Computed values

3C-carborundum (#216), Na_C center, q = +3, Na displaced from the lattice site after relaxation
functional: PBEsol (partly with r2SCAN force constants) + T-matrix
remark: not checked against measurements; the defect's scattering is probably a little low; a weak resonance can come from the cell's size; from a small supercell, whose images affect the defect strongly; rough, as a distortion around the defect is nearly unstable
phonon frequency at the scattering resonance: 2.3 THz